{"formula": "Cd2Hg2SSeTe2", "sg": "No. 38", "xc": "r²SCAN0", "excess enthalpy over a mechanical mixture of Amm2 Hg4SSeTe2 and Amm2 Cd4SSeTe2 [meV per atom]": -1.723}
{"formula": "Cd3HgSSeTe2", "sg": "No. 38", "xc": "SCAN", "remark": "doubtful: it includes the strain energy of another functional's geometry", "excess enthalpy over a mechanical mixture of Amm2 Hg4SSeTe2 and Amm2 Cd4SSeTe2 [meV per atom]": 8.016}
{"formula": "CdHg3SSeTe2", "sg": "Amm2", "xc": "HSE06", "excess enthalpy over a mechanical mixture of Amm2 Hg4SSeTe2 and Amm2 Cd4SSeTe2 [meV per atom]": -3.532}